Relaxed structures from a DFT study of MoO2Cl2 adsorbed on bare amorphous HfO2

They can include metastable forms and reference structures, such as a clean host or a free molecule. Learned potentials proposed many of the starting structures, and made any amorphous part.

A slab (Cl2H6Hf28MoO61), relaxed in r2SCAN+rVV10 with the first 49 atoms held:
98
Lattice="11.0452 0 0 -0.3012 10.8186 0 0 0 32" pbc="T T F"
H 3.936 6.808 5
O 4.146 7.473 5.655
H 0.503 1.544 6.021
H 2.618 3.776 6.006
O 1.034 0.885 6.479
O 1.971 3.436 6.627
H 6.892 8.544 6.691
O 1.544 9.102 6.869
O 9.528 8.735 7.066
Hf 3.057 7.979 7.209
H 4.377 10.627 7.22
O 2.018 6.307 7.3
O 4.565 9.685 7.311
O 6.901 8.257 7.61
Hf -0.088 9.996 7.559
O 10.165 4.413 7.75
Hf 2.333 1.742 7.914
O 4.261 1.958 7.916
Hf 1.026 4.792 7.981
H 6.879 6.044 7.958
O 9.872 0.572 8.287
O 6.962 5.309 8.578
O 7.571 2.533 8.751
Hf 8.725 8.243 8.782
O 1.72 0.124 8.932
Hf 5.617 9.168 9.042
O 1.548 3.061 9.13
Hf 8.717 4.309 9.109
O 3.958 7.954 9.117
Hf 5.618 2.347 9.356
O 9.403 6.454 9.389
O 10.53 9.066 9.431
O 5.564 0.263 9.567
Hf 8.797 1.012 9.78
O 7.66 9.826 9.836
O 0.983 5.385 9.872
O 5.046 4.194 9.951
O 6.887 7.56 9.973
O 9.74 2.813 10.215
Hf 6.206 5.764 10.69
O 1.466 8.172 10.661
Hf 0.733 10.249 10.7
Hf -0.152 6.857 10.828
Hf 0.517 3.438 10.92
O 7.726 4.499 10.956
O 4.279 2.079 11.061
O 6.846 1.814 11.203
Hf 3.387 7.977 11.179
O 5.192 9.052 11.168
O 9.964 0.198 11.284
O 4.158 6.14 11.32
O 1.012 1.5 11.386
O 10.315 5.047 11.616
O 2.819 10.2 11.583
Hf 5.136 0.309 11.68
Hf 3.969 3.975 11.715
Hf 7.381 8.714 11.746
O 9.416 8.084 11.821
O 2 4.154 12.165
O 6.761 6.888 12.416
Hf 7.43 3.112 12.645
O 5.746 4.423 12.62
O 6.67 10.445 12.567
O 0.466 9.924 12.714
O 0.485 6.842 12.943
Hf 10.774 1.054 13.032
O -0.032 3.125 13.231
O 3.051 8.113 13.235
O 8.77 1.676 13.376
O 3.794 2.931 13.476
O 4.44 0.294 13.606
Hf 10.387 5.144 13.607
O 8.391 4.702 13.685
Hf 2.281 10.108 13.729
Hf 10.251 8.547 13.787
O 7.937 8.665 13.923
Hf 1.959 3.313 14.05
O 1.607 1.226 14.136
O 6.29 2.478 14.246
Hf 7.563 6.517 14.204
Hf 7.698 10.776 14.235
O 3.397 5.274 14.336
Hf 2.068 6.819 14.448
O 9.714 10.454 14.417
Hf 5.064 4.188 14.728
O 9.565 6.775 14.652
O 0.987 8.625 14.811
O 0.936 4.985 14.854
O 6.244 5.713 15.331
Hf 5.015 1.1 15.414
O 6.738 0.17 15.661
O 3.219 10.198 15.668
O 4.346 2.886 16.023
O 2.986 7.546 16.178
Mo 3.41 9.013 17.107
Cl 4.705 0.452 17.919
Cl 5.304 8.173 18.029
O 2.194 9.134 18.238

A slab (Cl2H6Hf28MoO61), relaxed in r2SCAN+rVV10 with the first 49 atoms held:
98
Lattice="11.0452 0 0 -0.3012 10.8186 0 0 0 32" pbc="T T F"
H 3.936 6.808 5
O 4.146 7.473 5.655
H 0.503 1.544 6.021
H 2.618 3.776 6.006
O 1.034 0.885 6.479
O 1.971 3.436 6.627
H 6.892 8.544 6.691
O 1.544 9.102 6.869
O 9.528 8.735 7.066
Hf 3.057 7.979 7.209
H 4.377 10.627 7.22
O 2.018 6.307 7.3
O 4.565 9.685 7.311
O 6.901 8.257 7.61
Hf -0.088 9.996 7.559
O 10.165 4.413 7.75
Hf 2.333 1.742 7.914
O 4.261 1.958 7.916
Hf 1.026 4.792 7.981
H 6.879 6.044 7.958
O 9.872 0.572 8.287
O 6.962 5.309 8.578
O 7.571 2.533 8.751
Hf 8.725 8.243 8.782
O 1.72 0.124 8.932
Hf 5.617 9.168 9.042
O 1.548 3.061 9.13
Hf 8.717 4.309 9.109
O 3.958 7.954 9.117
Hf 5.618 2.347 9.356
O 9.403 6.454 9.389
O 10.53 9.066 9.431
O 5.564 0.263 9.567
Hf 8.797 1.012 9.78
O 7.66 9.826 9.836
O 0.983 5.385 9.872
O 5.046 4.194 9.951
O 6.887 7.56 9.973
O 9.74 2.813 10.215
Hf 6.206 5.764 10.69
O 1.466 8.172 10.661
Hf 0.733 10.249 10.7
Hf -0.152 6.857 10.828
Hf 0.517 3.438 10.92
O 7.726 4.499 10.956
O 4.279 2.079 11.061
O 6.846 1.814 11.203
Hf 3.387 7.977 11.179
O 5.192 9.052 11.168
O 9.964 0.198 11.284
O 4.158 6.14 11.32
O 1.012 1.5 11.387
O 10.315 5.047 11.616
O 2.819 10.2 11.584
Hf 5.136 0.309 11.68
Hf 3.969 3.975 11.715
Hf 7.38 8.714 11.746
O 9.416 8.084 11.821
O 2 4.154 12.165
O 6.76 6.888 12.416
Hf 7.429 3.112 12.645
O 5.746 4.423 12.62
O 6.669 10.445 12.567
O 0.466 9.924 12.714
O 0.484 6.842 12.943
Hf 10.774 1.054 13.032
O -0.033 3.125 13.231
O 3.05 8.113 13.236
O 8.77 1.676 13.377
O 3.794 2.932 13.477
O 4.44 0.294 13.606
Hf 10.387 5.144 13.607
O 8.39 4.702 13.686
Hf 2.28 10.107 13.728
Hf 10.25 8.548 13.787
O 7.936 8.665 13.923
Hf 1.958 3.313 14.049
O 1.606 1.226 14.136
O 6.289 2.477 14.246
Hf 7.562 6.517 14.204
Hf 7.698 10.776 14.235
O 3.397 5.276 14.337
Hf 2.067 6.82 14.448
O 9.713 10.454 14.417
Hf 5.064 4.189 14.728
O 9.565 6.775 14.652
O 0.986 8.626 14.811
O 0.936 4.985 14.854
O 6.244 5.713 15.331
Hf 5.014 1.1 15.414
O 6.737 0.168 15.661
O 3.217 10.197 15.668
O 4.348 2.886 16.024
O 2.979 7.547 16.182
Mo 3.402 9.015 17.11
Cl 4.702 0.452 17.92
Cl 5.287 8.169 18.043
O 2.183 9.141 18.236

A slab (Cl2H6Hf28MoO61), relaxed in r2SCAN+rVV10 with the first 49 atoms held:
98
Lattice="11.0452 0 0 -0.3012 10.8186 0 0 0 32" pbc="T T F"
H 3.936 6.808 5
O 4.146 7.473 5.655
H 0.503 1.544 6.021
H 2.618 3.776 6.006
O 1.034 0.885 6.479
O 1.971 3.436 6.627
H 6.892 8.544 6.691
O 1.544 9.102 6.869
O 9.528 8.735 7.066
Hf 3.057 7.979 7.209
H 4.377 10.627 7.22
O 2.018 6.307 7.3
O 4.565 9.685 7.311
O 6.901 8.257 7.61
Hf -0.088 9.996 7.559
O 10.165 4.413 7.75
Hf 2.333 1.742 7.914
O 4.261 1.958 7.916
Hf 1.026 4.792 7.981
H 6.879 6.044 7.958
O 9.872 0.572 8.287
O 6.962 5.309 8.578
O 7.571 2.533 8.751
Hf 8.725 8.243 8.782
O 1.72 0.124 8.932
Hf 5.617 9.168 9.042
O 1.548 3.061 9.13
Hf 8.717 4.309 9.109
O 3.958 7.954 9.117
Hf 5.618 2.347 9.356
O 9.403 6.454 9.389
O 10.53 9.066 9.431
O 5.564 0.263 9.567
Hf 8.797 1.012 9.78
O 7.66 9.826 9.836
O 0.983 5.385 9.872
O 5.046 4.194 9.951
O 6.887 7.56 9.973
O 9.74 2.813 10.215
Hf 6.206 5.764 10.69
O 1.466 8.172 10.661
Hf 0.733 10.249 10.7
Hf -0.152 6.857 10.828
Hf 0.517 3.438 10.92
O 7.726 4.499 10.956
O 4.279 2.079 11.061
O 6.846 1.814 11.203
Hf 3.387 7.977 11.179
O 5.192 9.052 11.168
O 9.97 0.198 11.282
O 4.158 6.141 11.316
O 1.018 1.501 11.387
O 10.312 5.046 11.614
O 2.822 10.196 11.59
Hf 5.143 0.311 11.68
Hf 3.968 3.974 11.713
Hf 7.38 8.714 11.748
O 9.417 8.086 11.817
O 1.999 4.157 12.162
O 6.762 6.89 12.422
Hf 7.43 3.119 12.641
O 5.742 4.429 12.613
O 6.671 10.446 12.569
O 0.471 9.923 12.713
O 0.475 6.841 12.941
Hf 10.783 1.055 13.031
O -0.032 3.125 13.229
O 3.05 8.101 13.238
O 8.775 1.68 13.368
O 3.791 2.929 13.476
O 4.445 0.303 13.605
Hf 10.373 5.144 13.605
O 8.38 4.712 13.688
Hf 2.29 10.103 13.727
Hf 10.25 8.549 13.784
O 7.945 8.671 13.921
Hf 1.957 3.32 14.045
O 1.615 1.224 14.141
O 6.283 2.494 14.23
Hf 7.553 6.532 14.22
Hf 7.715 10.783 14.23
O 3.378 5.261 14.336
Hf 2.047 6.814 14.448
O 9.725 10.459 14.418
Hf 5.057 4.191 14.725
O 9.561 6.779 14.654
O 0.988 8.623 14.808
O 0.921 4.986 14.854
O 6.238 5.701 15.334
Hf 5.041 1.114 15.402
O 3.278 10.115 15.646
O 6.795 0.265 15.668
O 4.369 2.88 16.034
O 2.95 7.477 16.212
O 5.451 8.489 16.552
Mo 3.855 8.855 16.893
Cl 4.731 0.353 17.892
Cl 3.399 8.389 19.068
